{"formula": "CoLa2", "sg": "I4/mcm", "xc": "r2SCAN", "net spin moment [μB per atom]": 0.00}
{"formula": "Re10Ga11Si9", "sg": "P4", "xc": "r2SCAN", "net spin moment [μB per atom]": 0.00}
{"formula": "Ni6SnTa", "sg": "Pmm2", "xc": "r2SCAN", "net spin moment [μB per atom]": 0.00}
{"formula": "AlSbO4 (aluminium antimonate)", "sg": "Cmmm", "xc": "r2SCAN+rVV10", "net spin moment [μB per atom]": 0.00}
{"formula": "Co2CuPt", "sg": "R-3m", "xc": "r2SCAN", "remark": "the magnetic order is undecided", "net spin moment [μB per atom]": 1.02}
{"formula": "PbThF8", "sg": "P21212", "xc": "r2SCAN+rVV10", "net spin moment [μB per atom]": 0.00}
{"formula": "NaAu2", "sg": "Fd-3m", "xc": "r2SCAN", "net spin moment [μB per atom]": 0.00}
{"formula": "Ba3Ir4Sb4", "sg": "I-43m", "xc": "r2SCAN+rVV10", "net spin moment [μB per atom]": 0.18}
{"formula": "BaInTe4Y", "sg": "Pnma", "xc": "r2SCAN+rVV10", "net spin moment [μB per atom]": 0.00}
{"formula": "Al4LaNd", "sg": "P6/mmm", "xc": "r2SCAN", "remark": "4f moments left out", "net spin moment [μB per atom]": 0.00}
{"formula": "ScOF", "sg": "Pca21", "xc": "r2SCAN+rVV10", "net spin moment [μB per atom]": 0.00}
{"formula": "CuAu-ordered GaAs0.5P0.5", "sg": "P-4m2", "xc": "r2SCAN+rVV10", "net spin moment [μB per atom]": 0.00}
{"formula": "AlCo2Ge2", "sg": "P-3m1", "xc": "BEEF-vdW", "net spin moment [μB per atom]": 0.00}
{"formula": "Mg3Sc", "sg": "I-43m", "xc": "r2SCAN", "net spin moment [μB per atom]": 0.00}
{"formula": "B2 CdLa", "xc": "PBE", "net spin moment [μB per atom]": 0.10}
{"formula": "ordered SnTe0.25Se0.75", "sg": "Pm", "xc": "vdW-DF-cx", "net spin moment [μB per atom]": 0.00}
{"formula": "AlSbZr", "sg": "P4/nmm", "xc": "r2SCAN+rVV10", "net spin moment [μB per atom]": 0.00}
{"formula": "Al2S2Se2Zn", "sg": "P-4m2", "xc": "r2SCAN+rVV10", "net spin moment [μB per atom]": 0.00}
{"formula": "BiMn2O6", "sg": "P-31m", "xc": "r2SCAN+U", "net spin moment [μB per atom]": 0.59}
{"formula": "Ca2CeO4", "sg": "Pbam", "xc": "r2SCAN", "net spin moment [μB per atom]": 0.00}
{"formula": "AsK2Pd3", "sg": "P63/mmc", "xc": "r2SCAN", "net spin moment [μB per atom]": 0.00}
{"formula": "NiPZr", "sg": "P63/mmc", "xc": "r2SCAN", "net spin moment [μB per atom]": 0.00}
{"formula": "AsNiPd", "sg": "P-62m", "xc": "r2SCAN", "net spin moment [μB per atom]": 0.00}
{"formula": "Cu2La3Ru2Zn4", "sg": "Immm", "xc": "r2SCAN", "net spin moment [μB per atom]": 0.00}